{"compound": "α-cristobalite SiO2(101) with 2.4 OSiMe3 and 2.4 OH per nm²", "system": "band of the rock of CH3 bonded to Si (mixed with the antisymmetric Si-C stretch of CH3 bonded to Si; motion of the slab's own bonds; the 2nd highest in wavenumber of 3 such; 6 modes per cell) at the reacting site after the step O-H* + SiMe3(NMe2) → O-SiMe3* + HNMe2, 1.6 nm² cell", "method": "GGA-PBEsol", "remark": "such values missed their lab check in r2SCAN+rVV10; one of several forms of this termination; the product may have lower forms; less sure, as it couples to atoms that were held", "intensity-weighted mean harmonic frequency [1/cm]": 753}
{"compound": "hydroxylated m-ZrO2(001) with 7.5 bridging OH/nm²", "system": "gain peak (mostly the O-H stretch of weakly hydrogen-bonded OH bonded to two Zr) in the infrared difference spectrum (after less before, reacting groups only, field normal to the surface, 20 cm-1 line width) of the step O-H* + HfCl4 → O-HfCl3* + HCl, 1.1 nm² cell", "method": "r2SCAN+rVV10", "remark": "such values missed their lab check in r2SCAN+rVV10; the product may have lower forms", "wave number (harmonic) [1/cm]": 3732}